{"compound": "Zn2SSe", "space_group": "No. 160", "method": "hybrid DFT (HSE06)", "calculated smallest direct gap [eV]": 2.702}
{"compound": "FePO3", "space_group": "No. 12", "method": "rev-vdW-DF2", "remark": "not the ground state", "calculated smallest direct gap [eV]": 0.340}
{"compound": "MgCd2Zn2S5", "space_group": "No. 160", "system": "at 2 GPa", "method": "mBJ", "calculated smallest direct gap [eV]": 3.086}
{"compound": "Ba2TiSnO6", "space_group": "Pmm2", "system": "at 9 GPa", "method": "revPBE", "calculated smallest direct gap [eV]": 2.562}